Calculated properties

Fe3Al3Se4O4 (R3m) / GGA-PBE / crystallographic density Dx 5.145 g/cm³ / mean nearest-neighbor separation 2.093 Å / cell parameter a 6.342 Å / lattice parameter c 17.47 Å / average Se-site bond length (4 nearest neighbors) 2.462 Å
InGa5PAs5 (P3m1) / PBE+D3 (remark: doubtful: the gap is so narrow that the bands may be crossed or inverted) / calculated smallest valence-to-conduction band gap at the same k-point 0.104 eV